fluorite hafnium dioxide was studied in DFT (LDA), where its calculated smallest direct gap equals 3.776 eV. As measured, HfO2 (phase not stated) has a smallest direct gap of 5.9 eV.
BiAlO3 (bismuth aluminum oxide) [#160] was studied in HSE06@PBE, where its calculated smallest direct gap equals 4.016 eV.
Within DFT-r2SCAN, Pb3F5I [Cmc21] (remark: doubtful) is found to have an electron effective mass of 0.90 electron masses.
PtNi2Si6 (platinum nickel silicide) [#164] was studied in DFT-PBE, where its density equals 6.098 g/cm³, its mean distance to the nearest neighbour equals 2.368 Å, its lattice constant a equals 3.939 Å, its lattice constant c equals 9.746 Å and its mean distance from the Pt site to its 8 nearest neighbours equals 2.494 Å.